First-principles data

BiInTe (001) in Pnma
functional: r²SCAN+rVV10
IP: 5.22 eV

CaDyN<sub>2</sub>NbO<sub>4</sub>Ti in Pc
functional: r2SCAN
calculated density: 6.08 g/cm³
energy above the convex hull of competing phases: 40 meV/atom

beta-B<sub>4</sub>FeO<sub>7</sub>
functional: r²SCAN+U
maximum magnetic moment on an individual atom: 3.45 Bohr magnetons
μ<sub>0M</sub>: 0.00 T
lowest energy among non-FM spin configurations, referenced to FM: -3 meV per magnetic atom

CdCu<sub>2</sub>GeS<sub>2</sub>Se<sub>2</sub> in C2
functional: Boltzmann equation in r²SCAN
proportion of κ<sub>L</sub> due to wave-like phonon tunnelling at 300 K (Boltzmann equation, r2SCAN): 2.70 %
ratio of maximum to minimum directional lattice thermal conductivity at 300 K from the Boltzmann transport equation with the r2SCAN functional: 1.13
lowest directional κ<sub>L</sub> at 300 K (r2SCAN, phonon BTE): 3.45 W/(m·K)
r2SCAN Boltzmann-equation mean phonon linewidth relative to frequency at 300 K: 3.31 %
mean phonon thermal conductivity at 300 K calculated with the r2SCAN functional: 3.7 W/(m·K)

Ca3Hg3Sb4 in I-43d, temperature: 300, bands: hse06, carriers: electrons, doping: 19
functional: strained cells' stresses (r²SCAN)
longitudinal elastic constant supplied to AMSET: 68 GPa

Ca6CBi2 in P4/mmm, (100) surface
functional: r2SCAN
remark: may be polar
surface energy per unit area: 0.75 J m-2

AlBP<sub>2</sub> in I-42d
functional: r2SCAN
r2SCAN high-frequency relative permittivity: 9.01

N<sub>3</sub>Sc<sub>3</sub>Ti in Cm, spin-orbit: if heavy
functional: isotropic Eliashberg theory in r²SCAN
T<sub>c</sub> from the isotropic Eliashberg equations using r2SCAN with any SOC correction applied: 1.0 K

Fe4Co3Sn in R-3m
functional: PBEsol
lowest principal resistivity ρ<sub>min</sub> at 300 K (phonon scattering only): 10.97 μΩ·cm
average transport spin polarization P (phonon scattering only): 96 %
magnitude of the average transport spin polarization (electron–phonon scattering only): 96 %
maximum spin polarization of the phonon-limited current over all directions: 97 %

stannite-type Cu<sub>2</sub>MgS<sub>4</sub>Sn
functional: an optimally tuned hybrid with spin-orbit coupling
theoretical energy gap: 1.62 eV
lab value: band gap 1.6 eV

C<sub>3</sub>SiTi<sub>4</sub> MAX phase, spin-orbit: if heavy
functional: r2SCAN
r2SCAN electron-phonon resistivity at 300 K in the lowest-resistivity direction, including any SOC correction: 24.05 μΩ·cm
maximum-to-minimum directional resistivity ratio from r2SCAN with any spin-orbit coupling correction: 1.29
electrical resistivity due to phonon scattering at 77 K in the Ziman approximation, using r2SCAN with any correction for spin-orbit interaction: 2.04 μΩ·cm
relative increase in electron-phonon resistivity with temperature at 300 K in r²SCAN (spin-orbit correction included, if any): 0.456 % per K
Drude momentum relaxation time of electrons at 300 K in r2SCAN, with any spin-orbit coupling correction included: 12.5 fs
plasma frequency ω<sub>p</sub> (r²SCAN, with any spin-orbit correction): 3.88 eV

HgMn<sub>5</sub>Rb<sub>2</sub>Te<sub>8</sub>Tl<sub>2</sub> in Pba2
functional: r²SCAN+rVV10
shear elastic modulus: 10 GPa
modulus of elasticity: 26 GPa

B<sub>2</sub>LaOsRu in F222
functional: r2SCAN
cell volume per atom: 15.3 Å^3/atom

EuS<sub>6</sub>Ta<sub>2</sub>W in P-6, temperature: 300
functional: Boltzmann equation in PET-OMat, on a structure that the potential relaxed and DFT didn't
MLIP-BTE ⟨κ<sub>lat</sub>⟩ at 300 K: 11.78 W/(m·K)
lattice thermal conductivity along the most conductive direction at 300 K from the Boltzmann transport equation with a machine-learned potential: 15.47 W/(m·K)
κ<sub>L</sub> along the lowest-κ direction at 300 K (MLIP, BTE): 4.41 W/(m·K)
lattice thermal conductivity anisotropy ratio κ<sub>max</sub>/κ<sub>min</sub> at 300 K (BTE, machine-learned potential): 3.51
average lattice thermal conductivity without isotope scattering at 300 K from the Boltzmann transport equation with a machine-learned interatomic potential: 12.05 W/(m·K)
average fractional linewidth Γ/ω at T = 300 K from the phonon BTE with an ML potential: 0.32 %

NiO<sub>2</sub> in Pnnm
functional: r2SCAN
total magnetic moment per atom: 0.00 μ_B/atom

AgBa<sub>2</sub>Ge<sub>2</sub>O<sub>12</sub>Sc<sub>2</sub>V in I4<sub>1</sub>/acd
functional: r2SCAN
calculated density: 5.13 g/cm³
energy above the convex hull of competing phases: 87 meV/atom
cohesive energy of the solid: 5.73 eV atom⁻¹

As<sub>3</sub>Cu<sub>2</sub>O<sub>12</sub>Zn<sub>3</sub> in C2/c
functional: r²SCAN+U
theoretical energy gap: 1.16 eV

BeTe in P4<sub>2</sub>/mnm
functional: r2SCAN
formation enthalpy: -0.40 eV atom⁻¹

Ga<sub>2</sub>GeTc in Cmce
functional: r²SCAN+rVV10
total magnetic moment per atom: 0.00 μ_B/atom

Al<sub>2</sub>MgO<sub>4</sub> spinel, temperature: 300, grain: 20
functional: Boltzmann equation in PET-MAD, on a structure that the potential relaxed and DFT didn't
coherence (tunnelling) conductivity normalised to total κ<sub>L</sub> at 300 K (BTE, MLIP force constants): 3.39 %
fractional four-phonon scattering rate Γ<sub>4</sub>/Γ<sub>tot</sub> of heat-carrying phonons at 300 K from the Boltzmann transport equation (BTE) using an ML interatomic potential: 2.4 %
phonon MFP at 50% of cumulative κ<sub>L</sub> at 300 K from the Boltzmann transport equation with an MLIP: 69.9 nm
a-axis lattice thermal conductivity at 300 K (BTE, machine-learned potential): 33.64 W/(m·K)
phononic thermal conductivity κ<sub>ph</sub> parallel to the crystallographic b axis at 300 K from the BTE with a machine learning potential (MLP): 33.64 W/(m·K)
κ<sub>L</sub> along c at 300 K (MLIP-BTE): 33.64 W/(m·K)
lab value: thermal conductivity 0.15 W/(cm K) (spinel, single crystal, 298 K)

CsNaGa2Sb7As in Pmn21, temperature: 300
functional: Boltzmann equation in PET-MAD, on a structure that the potential relaxed and DFT didn't
MLIP-BTE ⟨κ<sub>lat</sub>⟩ at 300 K: 0.74 W/(m·K)
lattice thermal conductivity along the most conductive direction at 300 K from the Boltzmann transport equation with a machine-learned potential: 1.54 W/(m·K)
κ<sub>L</sub> along the lowest-κ direction at 300 K (MLIP, BTE): 0.33 W/(m·K)
lattice thermal conductivity anisotropy ratio κ<sub>max</sub>/κ<sub>min</sub> at 300 K (BTE, machine-learned potential): 4.68
average lattice thermal conductivity without isotope scattering at 300 K from the Boltzmann transport equation with a machine-learned interatomic potential: 0.74 W/(m·K)
average fractional linewidth Γ/ω at T = 300 K from the phonon BTE with an ML potential: 2.43 %

TiSn2O4 in P42/mbc, gap: HSE06, wavelength: 248, period: 100, width: 30, height: 150
functional: Meep, on r²SCAN with the gap of HSE06
extinction ratio of the wire grid at 248 nm: 29.8 dB
wire-grid transmittance T at λ = 248 nm: 46 %

ZrNbC2 in P63/mmc
functional: r2SCAN
total magnetic moment per atom: 0.00 μ_B/atom

YbCo2Al9 in P6/mmm, (10-10) surface, no spin
functional: r2SCAN
WF: 3.90 eV

Na4Ca2H in P-3m1
functional: r²SCAN+rVV10
μ<sub>0M</sub>: 0.00 T

NaO<sub>2</sub>Ta in P6<sub>3</sub>/mmc
functional: r2SCAN
calculated density: 9.02 g/cm³
energy above the convex hull of competing phases: 24 meV/atom
cohesive energy of the solid: 6.11 eV atom⁻¹

ordered Sc<sub>2</sub>Se<sub>2.5</sub>S<sub>0.5</sub> in C2/m
functional: HSE06
theoretical energy gap: 0.41 eV

Ni2HgIn in Fm-3m
functional: PBEsol
total magnetic moment per atom: 0.00 μ_B/atom

Ta3WN4 in P-6m2
functional: r2SCAN
ρ(300 K): 28.2 μΩ·cm

WMoO6 in P-1, (100) surface
functional: r²SCAN+U
remark: perhaps lowered by a distortion
surface energy per unit area: 0.52 J m-2

SbSn<sub>2</sub> (001) in I4<sub>1</sub>/amd
functional: r²SCAN+rVV10
surface energy per unit area: 0.60 J m-2

moissanite-6H (CSi)
functional: Boltzmann equation in r²SCAN
proportion of κ<sub>L</sub> due to wave-like phonon tunnelling at 300 K (Boltzmann equation, r2SCAN): 0.20 %
ratio of maximum to minimum directional lattice thermal conductivity at 300 K from the Boltzmann transport equation with the r2SCAN functional: 1.57
lowest directional κ<sub>L</sub> at 300 K (r2SCAN, phonon BTE): 267.18 W/(m·K)
r2SCAN Boltzmann-equation mean phonon linewidth relative to frequency at 300 K: 0.13 %
mean phonon thermal conductivity at 300 K calculated with the r2SCAN functional: 369.51 W/(m·K)
lab value: thermal conductivity 4.9 W/(cm K) (6H, 300 K)